Calculated properties

When the aqueous cleavage of the Si-H bond of Si(OSiH3)(SiH3)2-H (a cluster model of silicon's native oxide) by HF (3 further explicit waters, etchant at 1 mol/L, associative path) is calculated with ωB97M-V/SMD//B3LYP-D4 (remark: this method missed its lab check), the electronic energy ΔE of the prereaction complex referenced to the free reactants is -20.3 kJ/mol, the electronic energy of the first transition structure (Si–F formation accompanied by 2 H transfers) measured from the reactants at infinite separation is -4.3 kJ/mol, the Eel(adduct intermediate) − Eel(separated reactants) is -11.6 kJ/mol, the TS2 electronic energy referenced to the free reactants (Si-H bond-breaking and H-transfer step) is 20.6 kJ/mol and the electronic energy of the exit-channel complex relative to the separated-reactant asymptote is -94.6 kJ/mol.
We ran ωB97M-V/SMD//B3LYP-D4 on Ge–O bond scission by HF in water for GeH(GeH₃)₂–OH (a cluster model of Ge) (3 additional explicit water molecules, 1 M etchant, associative mechanism) (remark: this method missed its lab check) and found that its electronic energy ΔE of the prereaction complex referenced to the free reactants is -39.9 kJ/mol, its electronic energy of the first transition structure (Ge–F formation accompanied by 4 H transfers) measured from the reactants at infinite separation is 12.3 kJ/mol, its Eel(adduct intermediate) − Eel(separated reactants) is -49.0 kJ/mol and its electronic energy of the exit-channel complex relative to the separated-reactant asymptote is -49.4 kJ/mol.
We ran ωB97M-V/SMD//B3LYP-D4 on the solution-phase oxidation by HO₂⁻ of the Si–Si linkage in SiH₂(OH)–SiH(SiH₃)₂ (a cluster mimicking silicon, with water as solvent) (1 M etchant, +3 explicit H2O, multi-step oxidation) (remark: this method missed its lab check) and found that its electronic energy ΔE of the prereaction complex referenced to the free reactants is -72.2 kJ/mol, its electronic energy of the first transition state (Si-O bond formation) relative to the separated reactants is -48.3 kJ/mol, its Eel(adduct intermediate) − Eel(separated reactants) is -69.4 kJ/mol, its electronic energy of the second transition state relative to the separated reactants (Si-O forms, Si-Si breaks, O-O breaks and H transfer) is -56.7 kJ/mol and its electronic energy of the exit-channel complex relative to the separated-reactant asymptote is -587.3 kJ/mol.
We ran ωB97M-V/SMD//B3LYP-D4 on the aqueous cleavage of the Al-O bond of AlF2(H2O)-OAl(OH)2(H2O) (a cluster model of Al2O3) by F⁻ (3 further explicit waters, etchant at 1 mol/L, a path on which the metal first binds the new group) (remark: this method missed its lab check; includes the metal's uptake of water; the metal may hold too few waters; forms with a further bridge, which can be much lower, were left out) and found that its electronic energy ΔE of the prereaction complex referenced to the free reactants is -81.8 kJ/mol, its electronic energy of the first transition structure (Al–F formation accompanied by H transfer) measured from the reactants at infinite separation is -64.7 kJ/mol, its electronic energy, with respect to the isolated reactants, of the intermediate with the bond unbroken and a new group other than H2O bound to the metal centre is -142.4 kJ/mol, its electronic energy of TS2 (Al-O bond cleavage) relative to the separated reactants is -105.8 kJ/mol and its electronic energy of the exit-channel complex relative to the separated-reactant asymptote is -116.7 kJ/mol.